Calculated properties

formula	symmetry	case	method	CBM effective mass [mₑ]
HfNCl	Pmmn	sheet, 1 layer	GLLB-SC	0.47
S6Sn2Zr	C2/m	-	PBE+D3(BJ)	0.68
antimony trisulfide	Pnma	2D slab, 1-layer slab	PBE+D3(BJ)	0.20
BiSbSnTe4	C2/m	2D slab, 1-layer slab	r2SCAN+rVV10	0.13